Relaxed structures from a DFT study of IrO3 adsorbed on Ir(100)

They can include metastable forms and reference structures, such as a clean host or a free molecule. Learned potentials proposed many of the starting structures, and made any amorphous part.

A slab (Ir81O3), relaxed in rev-vdW-DF2 with the first 48 atoms held:
84
Lattice="10.9144 0 0 0 10.9144 0 0 0 25" pbc="T T F"
Ir 0 0 6
Ir 2.729 0 6
Ir 5.457 0 6
Ir 8.186 0 6
Ir 0 2.729 6
Ir 2.729 2.729 6
Ir 5.457 2.729 6
Ir 8.186 2.729 6
Ir 0 5.457 6
Ir 2.729 5.457 6
Ir 5.457 5.457 6
Ir 8.186 5.457 6
Ir 0 8.186 6
Ir 2.729 8.186 6
Ir 5.457 8.186 6
Ir 8.186 8.186 6
Ir 1.364 1.364 7.929
Ir 4.093 1.364 7.929
Ir 6.822 1.364 7.929
Ir 9.55 1.364 7.929
Ir 1.364 4.093 7.929
Ir 4.093 4.093 7.929
Ir 6.822 4.093 7.929
Ir 9.55 4.093 7.929
Ir 1.364 6.822 7.929
Ir 4.093 6.822 7.929
Ir 6.822 6.822 7.929
Ir 9.55 6.822 7.929
Ir 1.364 9.55 7.929
Ir 4.093 9.55 7.929
Ir 6.822 9.55 7.929
Ir 9.55 9.55 7.929
Ir 0 0 9.859
Ir 2.729 0 9.859
Ir 5.457 0 9.859
Ir 8.186 0 9.859
Ir 0 2.729 9.859
Ir 2.729 2.729 9.859
Ir 5.457 2.729 9.859
Ir 8.186 2.729 9.859
Ir 0 5.457 9.859
Ir 2.729 5.457 9.859
Ir 5.457 5.457 9.859
Ir 8.186 5.457 9.859
Ir 0 8.186 9.859
Ir 2.729 8.186 9.859
Ir 5.457 8.186 9.859
Ir 8.186 8.186 9.859
Ir 4.087 1.349 11.833
Ir 1.353 1.369 11.795
Ir 1.361 4.1 11.798
Ir 4.091 4.095 11.807
Ir 6.837 4.099 11.833
Ir 9.536 4.074 11.833
Ir 1.369 6.816 11.797
Ir 4.086 6.825 11.798
Ir 6.817 6.832 11.795
Ir 9.563 6.819 11.787
Ir 1.367 9.537 11.787
Ir 4.112 9.565 11.833
Ir 9.547 9.553 11.806
Ir 6.816 1.37 11.857
Ir 9.515 1.36 11.87
Ir 6.826 9.585 11.87
Ir 0.041 2.737 13.63
Ir 2.716 2.738 13.626
Ir 0.012 5.47 13.631
Ir 2.725 5.461 13.63
Ir 5.448 5.47 13.626
Ir 8.198 5.526 13.624
Ir 5.449 8.145 13.63
Ir 0.011 8.175 13.627
Ir 2.716 8.174 13.631
Ir 8.204 8.152 13.621
Ir 0.033 10.897 13.621
Ir 2.66 10.902 13.624
Ir 5.408 2.777 13.663
Ir 8.268 2.863 13.813
Ir 5.324 10.832 13.814
Ir 8.29 10.81 13.79
Ir 6.611 1.575 15.537
O 7.988 0.199 15.615
O 5.231 0.261 15.706
O 7.925 2.955 15.706

A slab (Ir81O3), relaxed in rev-vdW-DF2 with the first 48 atoms held:
84
Lattice="10.9144 0 0 0 10.9144 0 0 0 25" pbc="T T F"
Ir 0 0 6
Ir 2.729 0 6
Ir 5.457 0 6
Ir 8.186 0 6
Ir 0 2.729 6
Ir 2.729 2.729 6
Ir 5.457 2.729 6
Ir 8.186 2.729 6
Ir 0 5.457 6
Ir 2.729 5.457 6
Ir 5.457 5.457 6
Ir 8.186 5.457 6
Ir 0 8.186 6
Ir 2.729 8.186 6
Ir 5.457 8.186 6
Ir 8.186 8.186 6
Ir 1.364 1.364 7.929
Ir 4.093 1.364 7.929
Ir 6.822 1.364 7.929
Ir 9.55 1.364 7.929
Ir 1.364 4.093 7.929
Ir 4.093 4.093 7.929
Ir 6.822 4.093 7.929
Ir 9.55 4.093 7.929
Ir 1.364 6.822 7.929
Ir 4.093 6.822 7.929
Ir 6.822 6.822 7.929
Ir 9.55 6.822 7.929
Ir 1.364 9.55 7.929
Ir 4.093 9.55 7.929
Ir 6.822 9.55 7.929
Ir 9.55 9.55 7.929
Ir 0 0 9.859
Ir 2.729 0 9.859
Ir 5.457 0 9.859
Ir 8.186 0 9.859
Ir 0 2.729 9.859
Ir 2.729 2.729 9.859
Ir 5.457 2.729 9.859
Ir 8.186 2.729 9.859
Ir 0 5.457 9.859
Ir 2.729 5.457 9.859
Ir 5.457 5.457 9.859
Ir 8.186 5.457 9.859
Ir 0 8.186 9.859
Ir 2.729 8.186 9.859
Ir 5.457 8.186 9.859
Ir 8.186 8.186 9.859
Ir 1.371 1.352 11.782
Ir 4.109 1.391 11.823
Ir 9.54 1.374 11.808
Ir 1.355 4.101 11.796
Ir 4.094 4.115 11.839
Ir 6.821 4.093 11.821
Ir 1.357 6.836 11.792
Ir 4.095 6.819 11.821
Ir 6.799 6.821 11.839
Ir 9.524 6.806 11.823
Ir 1.365 9.549 11.798
Ir 9.562 9.543 11.782
Ir 4.078 9.558 11.792
Ir 6.814 9.559 11.796
Ir 6.819 1.396 11.861
Ir 9.518 4.096 11.861
Ir 0.061 2.715 13.614
Ir 2.683 2.719 13.615
Ir 0.01 5.47 13.629
Ir 2.667 5.483 13.618
Ir 0.001 8.193 13.627
Ir 2.712 8.202 13.63
Ir 5.431 8.248 13.618
Ir 8.196 8.232 13.615
Ir 0.016 10.898 13.619
Ir 2.722 10.913 13.626
Ir 5.444 10.905 13.629
Ir 8.199 10.853 13.614
Ir 8.381 2.534 13.836
Ir 5.369 2.649 13.781
Ir 8.267 5.546 13.781
Ir 5.326 5.588 13.817
O 5.03 4.085 15.242
O 6.83 5.883 15.241
Ir 7.007 3.909 15.447
O 8.283 2.635 15.817

A slab (Ir81O3), relaxed in rev-vdW-DF2 with the first 48 atoms held:
84
Lattice="10.9144 0 0 0 10.9144 0 0 0 25" pbc="T T F"
Ir 0 0 6
Ir 2.729 0 6
Ir 5.457 0 6
Ir 8.186 0 6
Ir 0 2.729 6
Ir 2.729 2.729 6
Ir 5.457 2.729 6
Ir 8.186 2.729 6
Ir 0 5.457 6
Ir 2.729 5.457 6
Ir 5.457 5.457 6
Ir 8.186 5.457 6
Ir 0 8.186 6
Ir 2.729 8.186 6
Ir 5.457 8.186 6
Ir 8.186 8.186 6
Ir 1.364 1.364 7.929
Ir 4.093 1.364 7.929
Ir 6.822 1.364 7.929
Ir 9.55 1.364 7.929
Ir 1.364 4.093 7.929
Ir 4.093 4.093 7.929
Ir 6.822 4.093 7.929
Ir 9.55 4.093 7.929
Ir 1.364 6.822 7.929
Ir 4.093 6.822 7.929
Ir 6.822 6.822 7.929
Ir 9.55 6.822 7.929
Ir 1.364 9.55 7.929
Ir 4.093 9.55 7.929
Ir 6.822 9.55 7.929
Ir 9.55 9.55 7.929
Ir 0 0 9.859
Ir 2.729 0 9.859
Ir 5.457 0 9.859
Ir 8.186 0 9.859
Ir 0 2.729 9.859
Ir 2.729 2.729 9.859
Ir 5.457 2.729 9.859
Ir 8.186 2.729 9.859
Ir 0 5.457 9.859
Ir 2.729 5.457 9.859
Ir 5.457 5.457 9.859
Ir 8.186 5.457 9.859
Ir 0 8.186 9.859
Ir 2.729 8.186 9.859
Ir 5.457 8.186 9.859
Ir 8.186 8.186 9.859
Ir 1.364 1.372 11.815
Ir 4.093 1.366 11.815
Ir 6.822 1.367 11.81
Ir 9.551 1.366 11.815
Ir 1.364 4.095 11.823
Ir 4.092 4.083 11.807
Ir 6.822 4.098 11.807
Ir 9.551 4.083 11.807
Ir 1.364 6.82 11.817
Ir 4.088 6.84 11.82
Ir 6.822 6.822 11.811
Ir 9.555 6.84 11.82
Ir 4.081 9.548 11.829
Ir 9.562 9.548 11.829
Ir 1.364 9.554 11.809
Ir 6.822 9.55 11.803
Ir 5.463 2.732 13.626
Ir 8.181 2.732 13.627
Ir 2.755 5.464 13.612
Ir 5.466 5.458 13.633
Ir 8.178 5.458 13.633
Ir 10.888 5.464 13.612
Ir 5.462 8.187 13.63
Ir 8.181 8.187 13.63
Ir 5.474 10.912 13.635
Ir 8.169 10.912 13.635
Ir 2.81 8.187 13.741
Ir 10.833 8.187 13.741
Ir 2.757 10.903 13.662
Ir 10.886 10.903 13.662
Ir 2.805 2.776 13.792
Ir 10.839 2.776 13.791
O 1.364 8.111 15.006
O 1.364 3.112 15.201
Ir 1.366 1.173 15.492
O 1.369 0.197 16.897

A slab (Ir81O3), relaxed in rev-vdW-DF2 with the first 48 atoms held:
84
Lattice="10.9144 0 0 0 10.9144 0 0 0 25" pbc="T T F"
Ir 0 0 6
Ir 2.729 0 6
Ir 5.457 0 6
Ir 8.186 0 6
Ir 0 2.729 6
Ir 2.729 2.729 6
Ir 5.457 2.729 6
Ir 8.186 2.729 6
Ir 0 5.457 6
Ir 2.729 5.457 6
Ir 5.457 5.457 6
Ir 8.186 5.457 6
Ir 0 8.186 6
Ir 2.729 8.186 6
Ir 5.457 8.186 6
Ir 8.186 8.186 6
Ir 1.364 1.364 7.929
Ir 4.093 1.364 7.929
Ir 6.822 1.364 7.929
Ir 9.55 1.364 7.929
Ir 1.364 4.093 7.929
Ir 4.093 4.093 7.929
Ir 6.822 4.093 7.929
Ir 9.55 4.093 7.929
Ir 1.364 6.822 7.929
Ir 4.093 6.822 7.929
Ir 6.822 6.822 7.929
Ir 9.55 6.822 7.929
Ir 1.364 9.55 7.929
Ir 4.093 9.55 7.929
Ir 6.822 9.55 7.929
Ir 9.55 9.55 7.929
Ir 0 0 9.859
Ir 2.729 0 9.859
Ir 5.457 0 9.859
Ir 8.186 0 9.859
Ir 0 2.729 9.859
Ir 2.729 2.729 9.859
Ir 5.457 2.729 9.859
Ir 8.186 2.729 9.859
Ir 0 5.457 9.859
Ir 2.729 5.457 9.859
Ir 5.457 5.457 9.859
Ir 8.186 5.457 9.859
Ir 0 8.186 9.859
Ir 2.729 8.186 9.859
Ir 5.457 8.186 9.859
Ir 8.186 8.186 9.859
Ir 1.359 1.348 11.832
Ir 9.54 1.368 11.795
Ir 1.362 4.095 11.805
Ir 4.109 4.098 11.832
Ir 6.808 4.074 11.832
Ir 9.547 4.1 11.798
Ir 1.357 6.825 11.798
Ir 4.089 6.832 11.795
Ir 6.835 6.819 11.787
Ir 9.556 6.816 11.797
Ir 9.553 9.537 11.787
Ir 1.383 9.564 11.832
Ir 6.818 9.553 11.806
Ir 4.088 1.369 11.856
Ir 6.787 1.36 11.87
Ir 4.097 9.584 11.87
Ir 8.228 2.736 13.63
Ir 10.904 2.737 13.626
Ir 2.72 5.468 13.626
Ir 5.47 5.526 13.624
Ir 8.198 5.469 13.631
Ir 10.911 5.46 13.63
Ir 2.721 8.143 13.63
Ir 5.475 8.152 13.621
Ir 8.197 8.175 13.627
Ir 10.903 8.173 13.631
Ir 8.219 10.896 13.621
Ir 10.846 10.902 13.624
Ir 2.68 2.777 13.662
Ir 5.542 2.862 13.814
Ir 2.596 10.83 13.813
Ir 5.561 10.811 13.79
Ir 3.881 1.576 15.537
O 5.259 0.2 15.615
O 2.501 0.261 15.706
O 5.196 2.956 15.706

A slab (Ir81O3), relaxed in rev-vdW-DF2 with the first 48 atoms held:
84
Lattice="10.9144 0 0 0 10.9144 0 0 0 25" pbc="T T F"
Ir 0 0 6
Ir 2.729 0 6
Ir 5.457 0 6
Ir 8.186 0 6
Ir 0 2.729 6
Ir 2.729 2.729 6
Ir 5.457 2.729 6
Ir 8.186 2.729 6
Ir 0 5.457 6
Ir 2.729 5.457 6
Ir 5.457 5.457 6
Ir 8.186 5.457 6
Ir 0 8.186 6
Ir 2.729 8.186 6
Ir 5.457 8.186 6
Ir 8.186 8.186 6
Ir 1.364 1.364 7.929
Ir 4.093 1.364 7.929
Ir 6.822 1.364 7.929
Ir 9.55 1.364 7.929
Ir 1.364 4.093 7.929
Ir 4.093 4.093 7.929
Ir 6.822 4.093 7.929
Ir 9.55 4.093 7.929
Ir 1.364 6.822 7.929
Ir 4.093 6.822 7.929
Ir 6.822 6.822 7.929
Ir 9.55 6.822 7.929
Ir 1.364 9.55 7.929
Ir 4.093 9.55 7.929
Ir 6.822 9.55 7.929
Ir 9.55 9.55 7.929
Ir 0 0 9.859
Ir 2.729 0 9.859
Ir 5.457 0 9.859
Ir 8.186 0 9.859
Ir 0 2.729 9.859
Ir 2.729 2.729 9.859
Ir 5.457 2.729 9.859
Ir 8.186 2.729 9.859
Ir 0 5.457 9.859
Ir 2.729 5.457 9.859
Ir 5.457 5.457 9.859
Ir 8.186 5.457 9.859
Ir 0 8.186 9.859
Ir 2.729 8.186 9.859
Ir 5.457 8.186 9.859
Ir 8.186 8.186 9.859
Ir 1.364 1.355 11.794
Ir 4.106 1.365 11.783
Ir 6.822 1.373 11.795
Ir 9.537 1.365 11.783
Ir 1.364 4.088 11.824
Ir 4.083 4.103 11.815
Ir 6.822 4.09 11.802
Ir 9.56 4.103 11.815
Ir 6.822 6.81 11.799
Ir 4.086 9.537 11.819
Ir 9.557 9.537 11.819
Ir 6.822 9.559 11.787
Ir 1.364 6.828 11.857
Ir 4.074 6.817 11.853
Ir 9.569 6.817 11.853
Ir 1.364 9.525 11.859
Ir 2.745 0.042 13.616
Ir 5.473 0.013 13.624
Ir 8.17 0.013 13.624
Ir 10.898 0.042 13.616
Ir 2.746 2.679 13.614
Ir 5.463 2.722 13.629
Ir 8.18 2.722 13.629
Ir 10.897 2.679 13.614
Ir 5.475 5.438 13.634
Ir 8.168 5.438 13.634
Ir 5.509 8.191 13.618
Ir 8.134 8.191 13.618
Ir 2.82 5.357 13.793
Ir 10.824 5.357 13.793
Ir 2.879 8.292 13.793
Ir 10.765 8.291 13.793
O 1.364 5.076 15.242
Ir 1.365 6.98 15.408
O 0.006 8.324 15.725
O 2.721 8.327 15.725
